First-principles data

orthorhombic Ba2MgIr4Ge4 in Cmcm, No. 63, r2SCAN structure, axes b < a < c by PBEsol + Boltzmann transport with a constant mean free path (remark: the same calculation in r2SCAN missed its lab check; a component's sign depends on the scattering that is assumed; so anisotropic that a polycrystal's value can lie far from the mean) -> weak-field ordinary Hall coefficient at 295 K with the magnetic field along the a axis 5.50 ×10⁻¹⁰ m³/C, low-field ordinary Hall constant at 295 K for a field applied along the b direction (positive if hole-like) 7.47 ×10⁻¹⁰ m³/C, 295 K low-field ordinary Hall coefficient (B along c, electrons negative, holes positive) 12.1 ×10⁻¹⁰ m³/C, orientation-averaged normal Hall coefficient at 295 K (low field, negative for n-type conduction) 8.35 ×10⁻¹⁰ m³/C
tetragonal LaAlGe in I41md, No. 109, r2SCAN structure by LAK + Boltzmann transport with a constant mean free path (remark: the same calculation in r2SCAN missed its lab check) -> weak-field ordinary Hall coefficient at 295 K with the magnetic field along the a axis -37.0 ×10⁻¹⁰ m³/C, 295 K low-field ordinary Hall coefficient (B along c, electrons negative, holes positive) 83.6 ×10⁻¹⁰ m³/C, orientation-averaged normal Hall coefficient at 295 K (low field, negative for n-type conduction) 3.21 ×10⁻¹⁰ m³/C
B2 CaCd in Pm-3m, r2SCAN structure by r2SCAN+SOC + Boltzmann transport with a constant relaxation time (remark: the same calculation in r2SCAN missed its lab check on Hall coefficients for a constant mean free path) -> weak-field ordinary Hall coefficient at 295 K -0.031 ×10⁻¹⁰ m³/C
orthorhombic CaZn2 in Imma, No. 74, r2SCAN structure, axes a < b < c by PBEsol + Boltzmann transport with a constant relaxation time (remark: the same calculation in r2SCAN missed its lab check on Hall coefficients for a constant mean free path; the mean Hall coefficient's sign depends on the scattering that is assumed) -> weak-field ordinary Hall coefficient at 295 K with the magnetic field along the a axis -2.05 ×10⁻¹⁰ m³/C, low-field ordinary Hall constant at 295 K for a field applied along the b direction (positive if hole-like) 1.48 ×10⁻¹⁰ m³/C, 295 K low-field ordinary Hall coefficient (B along c, electrons negative, holes positive) 1.79 ×10⁻¹⁰ m³/C, orientation-averaged normal Hall coefficient at 295 K (low field, negative for n-type conduction) 0.405 ×10⁻¹⁰ m³/C
hexagonal Ba3CrN3 in P63/m, No. 176, r2SCAN structure by PBEsol + Boltzmann transport with a constant mean free path (remark: the same calculation in r2SCAN missed its lab check; the structure isn't fully relaxed; a component's sign depends on the scattering that is assumed; so anisotropic that a polycrystal's value can lie far from the mean; numerically unsure, as it hardly conducts in one direction) -> weak-field ordinary Hall coefficient at 295 K with the magnetic field along the a axis -4.97 ×10⁻¹⁰ m³/C, 295 K low-field ordinary Hall coefficient (B along c, electrons negative, holes positive) 495 ×10⁻¹⁰ m³/C, orientation-averaged normal Hall coefficient at 295 K (low field, negative for n-type conduction) 162 ×10⁻¹⁰ m³/C
ZrCu2P2 in P-3m1, r2SCAN structure by HSE06 + Boltzmann transport with a constant relaxation time (remark: the same calculation in r2SCAN missed its lab check on Hall coefficients for a constant mean free path; the mean Hall coefficient's sign depends on the scattering that is assumed) -> weak-field ordinary Hall coefficient at 295 K with the magnetic field along the a axis -4.37 ×10⁻¹⁰ m³/C, 295 K low-field ordinary Hall coefficient (B along c, electrons negative, holes positive) 29.3 ×10⁻¹⁰ m³/C, orientation-averaged normal Hall coefficient at 295 K (low field, negative for n-type conduction) 6.87 ×10⁻¹⁰ m³/C
tetragonal W2B in I4/mcm, No. 140, r2SCAN structure by r2SCAN+SOC + Boltzmann transport with a constant mean free path (remark: the same calculation in r2SCAN missed its lab check; the lattice has imaginary phonons at 295 K in one or more functionals) -> weak-field ordinary Hall coefficient at 295 K with the magnetic field along the a axis -2.03 ×10⁻¹⁰ m³/C, 295 K low-field ordinary Hall coefficient (B along c, electrons negative, holes positive) -1.53 ×10⁻¹⁰ m³/C, orientation-averaged normal Hall coefficient at 295 K (low field, negative for n-type conduction) -1.86 ×10⁻¹⁰ m³/C
Hf2In5 in P4/mbm, r2SCAN structure by PBEsol + Boltzmann transport with a constant relaxation time (remark: the same calculation in r2SCAN missed its lab check on Hall coefficients for a constant mean free path; so anisotropic that a polycrystal's value can lie far from the mean) -> weak-field ordinary Hall coefficient at 295 K with the magnetic field along the a axis 6.84 ×10⁻¹⁰ m³/C, 295 K low-field ordinary Hall coefficient (B along c, electrons negative, holes positive) 3.83 ×10⁻¹⁰ m³/C, orientation-averaged normal Hall coefficient at 295 K (low field, negative for n-type conduction) 5.84 ×10⁻¹⁰ m³/C
B2 ZrRu in Pm-3m, r2SCAN structure by r2SCAN + Boltzmann transport with a constant relaxation time (remark: this method missed its lab check on Hall coefficients for a constant mean free path) -> weak-field ordinary Hall coefficient at 295 K 3.42 ×10⁻¹⁰ m³/C
La2Au in Pnma, r2SCAN structure, axes b < a < c by PBEsol + Boltzmann transport with a constant relaxation time (remark: the same calculation in r2SCAN missed its lab check on Hall coefficients for a constant mean free path; a component's sign depends on the scattering that is assumed; so anisotropic that a polycrystal's value can lie far from the mean) -> weak-field ordinary Hall coefficient at 295 K with the magnetic field along the a axis 1.37 ×10⁻¹⁰ m³/C, low-field ordinary Hall constant at 295 K for a field applied along the b direction (positive if hole-like) 4.57 ×10⁻¹⁰ m³/C, 295 K low-field ordinary Hall coefficient (B along c, electrons negative, holes positive) 0.559 ×10⁻¹⁰ m³/C, orientation-averaged normal Hall coefficient at 295 K (low field, negative for n-type conduction) 2.17 ×10⁻¹⁰ m³/C
hexagonal BaCuP in P63/mmc, No. 194, r2SCAN structure by HSE06 + Boltzmann transport with a constant mean free path (remark: the same calculation in r2SCAN missed its lab check; its Fermi surface is small, so slight doping could change this greatly; the mean Hall coefficient's sign depends on the scattering that is assumed; so anisotropic that a polycrystal's value can lie far from the mean) -> weak-field ordinary Hall coefficient at 295 K with the magnetic field along the a axis -739 ×10⁻¹⁰ m³/C, 295 K low-field ordinary Hall coefficient (B along c, electrons negative, holes positive) 1050 ×10⁻¹⁰ m³/C, orientation-averaged normal Hall coefficient at 295 K (low field, negative for n-type conduction) -142 ×10⁻¹⁰ m³/C
hexagonal LiCaSn in P-6m2, No. 187, r2SCAN structure by HSE06 + Boltzmann transport with a constant mean free path (remark: the same calculation in r2SCAN missed its lab check) -> weak-field ordinary Hall coefficient at 295 K with the magnetic field along the a axis 15.0 ×10⁻¹⁰ m³/C, 295 K low-field ordinary Hall coefficient (B along c, electrons negative, holes positive) 14.8 ×10⁻¹⁰ m³/C, orientation-averaged normal Hall coefficient at 295 K (low field, negative for n-type conduction) 15.0 ×10⁻¹⁰ m³/C
tetragonal ScAu2 in I4/mmm, No. 139, r2SCAN structure by r2SCAN + Boltzmann transport with a constant relaxation time (remark: this method missed its lab check on Hall coefficients for a constant mean free path; the mean Hall coefficient's sign depends on the scattering that is assumed) -> weak-field ordinary Hall coefficient at 295 K with the magnetic field along the a axis -3.50 ×10⁻¹⁰ m³/C, 295 K low-field ordinary Hall coefficient (B along c, electrons negative, holes positive) 1.55 ×10⁻¹⁰ m³/C, orientation-averaged normal Hall coefficient at 295 K (low field, negative for n-type conduction) -1.82 ×10⁻¹⁰ m³/C
orthorhombic Zr3AlN in Cmcm, No. 63, r2SCAN structure, axes a < c < b by r2SCAN + Boltzmann transport with a constant relaxation time (remark: this method missed its lab check on Hall coefficients for a constant mean free path; so anisotropic that a polycrystal's value can lie far from the mean) -> weak-field ordinary Hall coefficient at 295 K with the magnetic field along the a axis 10.6 ×10⁻¹⁰ m³/C, low-field ordinary Hall constant at 295 K for a field applied along the b direction (positive if hole-like) 0.789 ×10⁻¹⁰ m³/C, 295 K low-field ordinary Hall coefficient (B along c, electrons negative, holes positive) -2.83 ×10⁻¹⁰ m³/C, orientation-averaged normal Hall coefficient at 295 K (low field, negative for n-type conduction) 2.86 ×10⁻¹⁰ m³/C
rhombohedral La3Pt4 in R-3, No. 148, r2SCAN structure by PBEsol + Boltzmann transport with a constant mean free path (remark: the same calculation in r2SCAN missed its lab check; the mean Hall coefficient's sign depends on the scattering that is assumed) -> weak-field ordinary Hall coefficient at 295 K with the magnetic field along the a axis -4.55 ×10⁻¹⁰ m³/C, 295 K low-field ordinary Hall coefficient (B along c, electrons negative, holes positive) 6.46 ×10⁻¹⁰ m³/C, orientation-averaged normal Hall coefficient at 295 K (low field, negative for n-type conduction) -0.877 ×10⁻¹⁰ m³/C
orthorhombic LaNiGa2 in Cmmm, No. 65, r2SCAN structure, axes a < c < b by PBEsol + Boltzmann transport with a constant mean free path (remark: the same calculation in r2SCAN missed its lab check; so anisotropic that a polycrystal's value can lie far from the mean) -> weak-field ordinary Hall coefficient at 295 K with the magnetic field along the a axis 2.02 ×10⁻¹⁰ m³/C, low-field ordinary Hall constant at 295 K for a field applied along the b direction (positive if hole-like) -0.019 ×10⁻¹⁰ m³/C, 295 K low-field ordinary Hall coefficient (B along c, electrons negative, holes positive) 0.905 ×10⁻¹⁰ m³/C, orientation-averaged normal Hall coefficient at 295 K (low field, negative for n-type conduction) 0.969 ×10⁻¹⁰ m³/C